the Cu2 K1 Na1 Te2(11-20) surface (P-3m1, #164) (film 6.6 angstroms in thickness) was studied in GGA-PBEsol, where its calculated band gap equals 1.6 eV.
Within r²SCAN, a substitutional Ta impurity at the Ir site in Al3 Ir1 (P63/mmc, #194) (x_Ta = 25%) is found to have a density of states within about 0.4 eV of the Fermi energy of 0.248 states/eV per atom.
Within optB88-vdW, Cd substituting for Zn in BaAuZn2Si (I4mm) (1 in 10) (remark: doubtful: it includes the strain energy of another functional's geometry) is found to have a substitutional energy of 0.2 eV.
A substitutional Zr impurity at the Sc site in Al4 Sc1 Y1 (F-43m, #216) (1-in-8 replacement) was studied in HSE (remark: doubtful), where its substitutional energy equals -0.2 eV.
Cr substituting for Ni in a sheet of Sn2NiF6 (1 in 4) was studied in GGA-PBEsol, where its WF equals 4.7 eV.
A substitutional Cd impurity at the Ag site in Ag1 Pt2 Sc1 (I4/mmm, #139) (1-in-8 replacement) was studied in PET-OMat-S (machine-learned potential), where its substitutional energy equals -0.4 eV.
Within DD-r2SCANH, Cs2 Hg1 Sn1 Te4 (I-42m, #121) is found to have a calculated largest energy gap near the Fermi level of 1.815 eV and a calculated E_gap (HOMO-LUMO) of 1.815 eV.
the Ga3 N1 P1 Sb1(11-20) surface (P3m1, #156) (film 5.6 angstroms in thickness) was studied in v2-sregTM, where its CBM depth below vacuum equals 4.4 eV.
Fe5PtPdNi3 (P4mm) was studied in HSE (remark: doubtful: it includes the strain energy of another functional's geometry), where its E_f equals -0.2 eV/atom.
Within PBEsol+DMFT, Mo4 Si3 V1 (I4/mcm, #140) is found to have a largest lasting magnetic moment of any d shell in the paramagnetic regime of 0.191 μ_B, a largest instantaneous d-electron local moment of 1.849 μ_B and a quasiparticle mass enhancement of 1.153.
Within HSE06+D3(BJ), I1 S8 Se18 (P1, #1) (near pair) (remark: doubtful: it includes the strain energy of another functional's geometry) is found to have a defect–defect interaction energy (negative if attractive) of -1.158 eV.
A neutral vacant Ge site in Ge1 Se2 Sn1 Y4 (I-4m2, #119) (32-atom supercell, referenced to the pure elements) was studied in PET-OMat-S (machine-learned potential), where its energy of formation equals 2.5 eV.
Within PET-OMat-S (machine-learned potential), Be1 Cd2 Se1 Te2 (Imm2, #44) (remark: without LO-TO splitting) is found to have a highest-frequency Γ mode without LO–TO splitting of 430 cm⁻¹.
Within OFR2, Ag1 Bi1 La2 (P4/mmm, #123) is found to have a density of states within about 0.4 eV of the Fermi energy of 0.890 states/eV per atom.
Within BEEF-vdW, O8 Sr2 Zr3 (C2/m, #12) is found to have a conduction-band effective mass of 1.35 m_0.
A (100) slab of sodium aurate (NaAuO2) (Cmcm, #63) (film 7.2 angstroms in thickness) was studied in r2SCAN+D4, where its surface energy equals 0.4 J/m².